Computed values

According to r2SCAN+U, triclinic Ca2MnTaO6 [No. 2] has an electron band mass of 1.30 m0. At the r2SCAN+rVV10 level, monoclinic GaTaBr6 [No. 12] shows an electron band mass of 0.72 m0.